Calculations on the (100) surface of H3KLi2O3 [P21/m] (H termination above O, from the bulk band edges) with DFT-HSE06 yield an E_vac − E_CBM of -0.9 eV.